cubic K₂TaNbO₆ (space group Fm3̄m, #225), neutral oxygen vacancy, 30 atoms per supercell, pure elements as reference | MACE-MPA-0 (machine-learned potential) | defect formation enthalpy ΔHf: 4.8 eV
trigonal Al₂NP (space group P3m1, #156), neutral phosphorus-on-aluminum antisite defect (3-fold site), 36 atoms per supercell, pure elements as reference | DFT-PBE | defect formation enthalpy ΔHf: 3.1 eV